First-principles data

* Ge(111), with one Br on each top Ge atom, etch step Cl2(g) → Cl (on a further Br) + Cl (on a further Ge), with the surface's Ge-Br parted, which frees BrCl (the first reaction of Cl2 near the Ge-Ge back bond of (*Ge)3GeBr), 1.25 nm² cell: RPBE//r²SCAN+rVV10 (remark: not checked against measurements) initial-state adsorption energy E_ads (negative values indicate binding) 0.08 eV, ΔE from the separated reactants to the product -0.30 eV
* β-Si3N4(0001) functionalized with 6.0 NH2 and 6.0 NH per square nanometer, reaction N-ZrCl(NH2)2* + NH3 → N-Zr(NH2)3* + HCl (co-reactant's ligand exchange; following N-H* + ZrCl4 → N-ZrCl3* + HCl and then N-ZrCl3* + NH3 → N-ZrCl2(NH2)* + HCl and then N-ZrCl2(NH2)* + NH3 → N-ZrCl(NH2)2* + HCl; the grafted Zr is bonded to one N and three NH2 of the surface), computational cell spanning 1.50 nm^2: rev-vdW-DF2//r²SCAN+rVV10 (remark: not checked against measurements) initial-state adsorption energy ΔE_ads (negative if energetically favourable) -0.46 eV, E_rxn (non-interacting reactants to non-interacting products) 1.63 eV, net energy change from isolated reactants to isolated products at the most favorable site examined 1.56 eV, E(adsorbed products before desorption) − E(separated reactants) -0.18 eV, gaseous product desorption energy 1.81 eV
* amorphous SiO2 with 4.1×10¹⁴ F atoms/cm², ligand transfer F* + HBr → Br* + HF, which hands Br to a top Si atom (originally bonded to 3 O and 1 F), in-plane supercell area: 1.45 nm2: ωB97M-V//r²SCAN+rVV10 (remark: not checked against measurements; one patch of a glass that a learned potential made; the surface is metastable, as it has a lower form) initial-state adsorption energy E_ads (negative values indicate binding) -0.35 eV, energy of the separated products relative to the separated reactants 0.62 eV, energy of reaction from the isolated reactants to the adsorbed products, without desorption 0.45 eV, E_des of the gaseous product 0.17 eV
* Si(100)(2×1) with two H atoms per dimer (one on each Si), etch step Br2(g) → Br (on a further Si) + Br (on a further Si), with the surface's Si-Si parted, and Si-H formed (the first reaction of Br2 near the Si-Si back bond of (*Si)SiBr3; once the site has reacted with 2 HBr), lateral cell size: 1.18 nm²: r²SCAN+rVV10 (remark: not checked against measurements) binding energy of the reactant to the surface (negative if bound) -0.37 eV, reaction energy ΔEr (product relative to isolated reactants) -0.75 eV